DFT results

reconstructed clean monoclinic HfO₂(001) in which each replaced O then gave way to 2 Br, at 2.8 per nm², recoil ejection of HfBr from the surface, HfBr kicked collectively along the outward normal, 3 Hf–O + 1 Hf–Br bonds to the surface, Hf depth 2.47 Å below the top atom, cell area 1.06 nm², 0 K by r²SCAN -> mean length of its Hf-O bonds to the surface before the kick 1.99 Å, interatomic distance in the Hf–Br bond to the surface before momentum transfer 2.73 Å, pre-kick Hf-Br bond length in the group 2.51 Å, Q_Bader(group) before recoil 1.84 e, net Bader charge of the kicked hafnium atom prior to recoil 2.44 e, average QTAIM charge of the Br atoms directly bonded to it before the impulse -0.66 e
amorphous multicomponent oxide with In, Ga and Zn cations in a mole ratio of 2:1:1, O atom (neighbours Ga at 1.89 Å (which has 5 O), Zn at 2.07 Å (5 O), Zn at 2.09 Å (4 O), In at 2.14 Å (5 O)), pristine structure from quench run 6, 1 eV line broadening, absolute energy scale set by the measured peak of ZnO by LAK with a full core hole on r2SCAN geometries (remark: such values missed their lab check; a learned potential made the glass) -> O K-edge onset energy (σ = 0.25 Mb) 532.33 eV, absorption-weighted mean photon energy ⟨E⟩ at the O K edge from 528 to 548 eV 538.33 eV, energy position of peak 1 of 2 in the O K-edge X-ray absorption near-edge structure 534.4 eV, energy of the 2nd of 2 peaks in the O K-edge XANES 537.0 eV